{"formula": "Ca₂Mg₃In", "sg": "R3̄m", "xc": "r²SCAN", "width of hyperbolic range [eV]": 0.00, "mean interband ε2 from 800 to 2500 nm": 37}
{"formula": "hcp Tc", "sg": "P63/mmc", "xc": "r²SCAN", "width of hyperbolic range [eV]": 0.00, "mean interband ε2 from 800 to 2500 nm": 57}
{"formula": "BaMgIn", "sg": "C2/m", "xc": "r²SCAN", "width of hyperbolic range [eV]": 0.00, "mean interband ε2 from 800 to 2500 nm": 24}
{"formula": "Ca₂MgNi₂", "sg": "C2/c", "xc": "r²SCAN", "width of hyperbolic range [eV]": 0.00, "mean interband ε2 from 800 to 2500 nm": 39}